Calculated properties

* SiO2(101) surface in the α-cristobalite phase with a silanol number of 4.9 OH/nm² (single silanols), etch step (*O)Si(OH)3 + H3PO4(g) → *OH + Si(OH)3(OPO(OH)2)(g) (H3PO4 breaking the last Si-O back bond; once the site has reacted with 2 H2O), in-plane cell area of 1.63 nm²: HSE06-D3(BJ)//r²SCAN+rVV10 with a ωB97M-V cluster correction (remark: r2SCAN+rVV10 missed its lab check on barriers) barrier height ΔE‡ above the adsorbed pre-reaction complex 1.93 eV, transition-state energy minus the sum of the isolated reactant energies 0.57 eV
* am-InGaZnO4, O atom (bonded to 1 Ga and 3 Zn; 3.80 Å from the defect) at interstitial H (charge -1; as a hydroxyl; nearest metals Zn at 2.2 Å, Zn at 2.4 Å, In at 2.8 Å, Ga at 2.9 Å and Zn at 3.1 Å): DFT-r2SCAN (remark: not checked against measurements; a learned potential made the glass; metals trap two of the electrons, and in HSE06 such forms are almost never as stable as charge +1; includes a lasting rearrangement of the glass; without the cell's charged background, about 0.2 eV higher per unit of positive charge; with the core hole its sign may differ) ΔE_B(O 1s, initial state) with respect to the pristine-film O average 0.21 eV, defect-induced initial-state shift in the O 1s binding energy of the same atom 0.04 eV
* first intermediate in the aqueous cleavage of the Si-O bond of Si(OSi(OH)3)2F-OSi(OH)3 (a cluster model of SiO2) by HF2⁻, 3 further explicit waters, etchant at 1 mol/L, associative path; at this point: adduct: B3LYP-D4/C-PCM r(Si–O_leaving) 1.761 Å
* reaction H2* → 2 H* on Al/Sc-terminated Al3Sc(111) precovered with 13.8 N per nm², A = 1.16 nm²: optB88-vdW//rev-vdW-DF2 (remark: the same calculation in rev-vdW-DF2 missed its lab check on clean surfaces' barriers; the surface itself rearranges; counts from the reactant's rearranged layer; the layer is metastable) saddle-point energy with respect to the gaseous reactant 0.72 eV
* a single Ru adatom on Ru(10-10): DFT-PBEsol (remark: functionals disagree on its spin) distance to the closest Ru atom at the energetically most favorable site 2.49 Å, Δz from the clean surface's topmost atom, at the most stable binding site 1.43 Å, Bader charge at the most stable site -0.04 e, adatom spin moment magnitude (Hirshfeld) at the preferred adsorption site 0.00 Bohr magnetons
* silicon (Si), substitutional rhodium atom (Rh_Si), net charge +1 e: PBEsol (partly with r²SCAN force constants) + T-matrix (remark: not checked against measurements; from a small supercell, whose images affect the defect strongly) ν_res for phonon scattering 2.3 THz
* SiMe3(NMe2) adsorbed on Si0.5Ge0.5(100)-(2×1), with one H on each dimer atom, non-dissociative adsorption, θ = 0.82 nm⁻²: ωB97M-V//r²SCAN+rVV10 (remark: not checked against measurements; one random arrangement of the alloy) adsorption energy E_ads (negative = exothermic) -0.54 eV
* product complex of the gas-phase reaction Si(CH3)2(N(CH3)2)2 + Si(O)(OSiH3)3 → Si(CH3)2(N(CH3)2)(N(CH2)(CH3)) + Si(OH)(OSiH3)3, doublet; second reactant: a molecular model of a non-bridging oxygen, which is an Si-O radical; surface modeled: silica: r²SCAN-D4//ωB97X-D3(BJ) (remark: not checked against measurements) H − H(separated reactants) at 298 K -172.2 kJ mol⁻¹
* a-HfO2 (6.7 OH/nm²), reaction OH* + EtOH → OEt* + H2O (EtOH = ethanol), supercell area of 1.19 nm²: HSE06-D3(BJ)//r²SCAN+rVV10 (remark: r2SCAN+rVV10 missed its lab check on barriers; one patch of a glass that a learned potential made) barrier height measured from the adsorbed state 0.59 eV, transition-state level, with the zero of energy at the separated reactants -0.58 eV
* the reaction Al(CH3)2I* → Al(CH3)2* + I* on Cu(111): optB88-vdW//rev-vdW-DF2 (remark: the same calculation in rev-vdW-DF2 missed its lab check; no saddle was found on the path; the top lies below the separated reactants or products) maximum energy along the proposed reaction path, relative to the adsorbed reactant 0.07 eV, peak energy of the proposed reaction pathway with respect to the gaseous reactant -1.59 eV
* the gas-phase dissociative ionization e⁻ + AsH2(NEtMe) → AsH2⁺ + NEtMe + 2 e⁻: ωB97M-V//ωB97X-D3(BJ) (remark: not checked against measurements) reaction threshold energy from thermochemistry at 0 K 11.51 eV
* gallium arsenide (GaAs), interstitial hydrogen paired with a substitutional boron impurity at the gallium site (H_i–B_Ga), charge +1, atom: B with 4 As at 2.14 to 2.17 Å, part of the defect: r²SCAN ΔSCF (remark: such values missed their lab check, which had only other elements; one k-point can split like atoms by about 0.3 eV) B 1s core-level binding energy shift relative to substitutional B on the Ga site in charge state 0 0.21 eV, initial-state B 1s binding-energy shift with respect to the B_Ga defect with charge 0 0.18 eV, B 1s XPS shift due to final-state effects (referenced to boron substituting for gallium in the 0 charge state) 0.03 eV
* amorphous indium gallium zinc oxide with an atomic ratio of In:Ga:Zn = 2:3:1, Zn atom (neighbours O at 1.94, 1.94 and 1.96 Å; nearest metal Zn at 2.57 Å; 1.88 Å from the defect) at an O vacancy (charge +1; the missing O was bonded to 1 In, 1 Ga and 2 Zn; nearest metals Zn at 1.9 Å, Zn at 1.9 Å, Ga at 2.0 Å, In at 2.4 Å and In at 3.3 Å): LAK on r²SCAN geometries (remark: not checked against measurements; a learned potential made the glass; the structure isn't a minimum in HSE06; the isotropic part lacks core polarization; this form is never the stable one in HSE06) ⁶⁷Zn isotropic hyperfine parameter A_iso 228 MHz, ⁶⁷Zn hyperfine principal value (smallest in magnitude) 215 MHz, intermediate-magnitude ⁶⁷Zn A-tensor principal component 219 MHz, zinc-67 principal hyperfine parameter A of largest magnitude 251 MHz
* CH2_ads on rhodium (111): rev-vdW-DF2 shortest C–Rh bond length between adsorbate and surface 2.02 Å, shortest H–Rh bond length between adsorbate and surface 1.81 Å, longest intra-adsorbate C-H bond length 1.20 Å
* MoF on Mo(110) with 10.7 preadsorbed C atoms per nm², A = 1.12 nm²: optB88-vdW//rev-vdW-DF2 (remark: the same calculation in rev-vdW-DF2 missed its lab check on clean surfaces; the surface itself rearranges; the layer rearranges into a lower form than its reference; the layer has a lower arrangement that the search missed; may include a further rebuilding of the surface) formation energy, ΔE_form, using solid Mo, HF gas and H2 gas as references -2.00 eV, shift in adsorption energy vs. the clean surface (positive if weaker) -1.51 eV
* S_Co in CoSi(100) (Co/Si-terminated, site depth 3.0 Å), S does not stay on-site when relaxed: r²SCAN+rVV10 on rescaled rev-vdW-DF2 geometries (remark: the same calculation in rev-vdW-DF2 missed its lab check on pure metals; the slab may have a lower magnetic state; the clean slab may be magnetic) substitution energy E_sub with μ_S = E(H2S) − E(H2) in the gas phase and μ_Co from FM bulk Co 3.74 eV
* amorphous organosilica (SiCOH) with a quarter of its siloxane linkages replaced by Si-CH2-Si (represented by Si32C16O48H32), reaction Si-C + NH3 → Si-NH2 + H-C of one molecule with one Si-C bond, one site picked for a low-lying TS, d(Si–C) = 1.86 Å, attacked Si bound to 2 O + 2 C, leaving C to 2 H + 2 Si, ∠Si–C–X = 105°, 106°, 126°: rev-vdW-DF2 on r²SCAN+rVV10 geometries (remark: the same calculation in r2SCAN+rVV10 missed its lab check on reaction energies; the glass is a bond-switching model) net reaction energy E_rxn (reference: molecule in vacuum and empty glass matrix, negative values favorable) -0.33 eV
* the gas-phase reaction Ta(NtBu)H(NEt2)2 → Ta(NtBu)(NEt2) + HNEt2: transition-state theory on r²SCAN-D4//PBE0-D3(BJ) (remark: not checked against measurements; the saddle lies below the separated products) log10 of the HPL rate constant k∞ in s⁻¹ at 200 °C -17.4, log10 of the HPL rate constant k∞ in s⁻¹ at 300 °C -10.9, log10 of the HPL rate constant k∞ in s⁻¹ at 400 °C -6.3
* β-Si3N4(0001) surface terminated with 6.0 NH2 and 6.0 NH per nm², band of the symmetric N-H stretch of hydrogen-bonded NH2 bonded to Si (the higher in wavenumber of 2 such; 2 modes per cell) at the reacting site after the step N-MoF5* + NH3 → N-MoF4(NH2)* + HF (earlier: MoF6 binds at N-H and loses F as HF; one surface proton had also moved), simulation cell of 1.5 nm²: DFT-PBEsol (remark: not checked against measurements; the product may have lower forms; rough, from few k-points) I_IR per cell (in-plane, x + y) 280 km/mol
* reaction Ir(C2H4)2Cp(g) + 9/2 N2H4(g) → Ir(s) + 9 HCN(g) + 11 H2(g): optB88-vdW//rev-vdW-DF2 (remark: this method missed its lab check, putting depositions too far uphill) reaction energy from total electronic energies 8.65 eV, Δ_rG at 200 °C, p_i = 1 bar for every gas -3.88 eV, Δ_rG at 300 °C, p_i = 1 bar for every gas -5.88 eV, Δ_rG at 400 °C, p_i = 1 bar for every gas -7.91 eV
* gaseous Sb(iPr)3: PBE0-D3(BJ) Sb-C bond length (central atom to ligand) 2.191 Å, IAO charge on the central Sb 0.62 e, q(Sb) of the central atom from Bader analysis 0.98 e
* gas-phase dissociation COBr2⁺ (in loosely held pieces) → CBr2⁺ + O: ωB97M-V//ωB97X-D3(BJ) (remark: not checked against measurements) energy of dissociation at 0 K 5.72 eV
* am-Ga2O3, Ga atom (bonded to 5 O at 1.90 to 1.97 Å), sample 1, generated by quenching, no defect introduced: DFT-r2SCAN (remark: such values missed their lab check; a learned potential made the glass) ⁷¹Ga NMR quadrupolar coupling parameter C_Q -11.9 MHz, EFG asymmetry parameter η 0.50
* C (space group Fd-3m), In on C's site: DFT-HSE06 shortest In–C bond length, q = +1 1.89 Å, magnitude of the In displacement from its lattice site for defect charge +1 0.02 Å, shortest In–C bond length, q = 0 1.88 Å, magnitude of the In displacement from its lattice site for defect charge 0 0.02 Å, shortest In–C bond length, q = -1 1.89 Å, magnitude of the In displacement from its lattice site for defect charge -1 0.01 Å
* interfacial W in the Mo(110)/N-TaN(0001) coincidence interface (N-terminated TaN, WC structure type), one impurity atom per 1.05 nm², near-coincidence match of 15:14 surface cells, in-plane rotation 0.4°, misfit accommodated by straining TaN 1.4% and -0.7%: DFT-PBEsol (remark: not checked against measurements; an idealized interface, with no sites tried inside the TaN) ΔE_seg for the most stable segregation site, bulk Mo substitutional reference (negative = attractive) -0.01 eV
* cubic dysprosium oxide, interstitial arsenic (As_i): r²SCAN with HSE06 band edges (remark: a lower state may be missing; such peaks were too low in GaN) PL peak position for radiative hole capture by the -1 charge state 1.66 eV
* O vacancy occupied by two H in amorphous In-Ga oxide with In:Ga = 1:5, averaged over sites: DFT-HSE06 (remark: a learned potential made the glass; not checked against measurements) reaction energy (eV/H) for vacancy filling from gaseous H2, empty q = 0, filled q = 0, Fermi level pinned at the CBM, negative = favorable 0.06 eV, reaction energy (eV/H) for vacancy filling from gaseous H2, empty q = +2, filled q = 0, Fermi level pinned at the CBM, negative = favorable -0.28 eV
* the gas-phase reaction ScCl2(NH2) → ScCl2 + NH2: PBE0-D3(BJ) length of the Sc-N bond to the dissociating ligand before dissociation 1.941 Å, total Wiberg-Mayer bond order to the leaving ligand 1.10, relaxed force constant of the dissociating bond 314 N/m, net Bader charge on the leaving group in the reactant -0.58 e, electronic dissociation energy to unrelaxed fragments 428 kJ mol⁻¹
* single gas-phase pair of neutral H and Rb atoms, best candidate found for the electronic ground state: scalar-relativistic r²SCAN HOMO eigenvalue at an interatomic distance of 2 Å -3.36 eV
* aqueous conversion of [Mg(C6H4O2)(H2O)4] (octahedral, singlet, ligand bound by 2 phenolic O) to [Mg(C6H4O2)(H2O)3] (trigonal bipyramidal, singlet, ligand bound by 2 phenolic O), balanced by liquid water; ligand, in any protonation state: catecholate: LC-ωPBE-D3(BJ)/SMD//B3LYP-D4 with no outer waters (remark: not checked against measurements) change in standard Gibbs free energy at 25 °C 2.7 kJ mol⁻¹
* In2O3:Ta (Ia-3, 6.25% of In sites, [Ta] = 1.9×10²¹ cm⁻³), neutral dopant in a periodic supercell, site coordinated by 6 O, undoped r2SCAN lattice parameters, site symmetry 2, without SOC: HSE06 on r²SCAN geometries (remark: not checked against measurements; another form is close in energy, and other methods may prefer it) Fermi level relative to the conduction band minimum in the rigid-band model of the undoped host with the same number of electrons 2.359 eV, DOS at the Fermi level in the rigid-band approximation (undoped host, same electron density) 3.6e+21 per eV per cm³
* interstitial O near the interface of SiO2 on Si3N4, 0.5 Å into the amorphous Si3N4 from interface 1, bonded to 2 Si at charge +1, bonded to 2 Si at charge -2, Fermi level at the VBM of amorphous Si3N4, against O2 molecules: DFT-HSE06 (remark: one site in one model; the defect moves or rebonds away from this site; its depth differs with its charge; not checked against measurements) defect formation energy in charge state -1 0.73 eV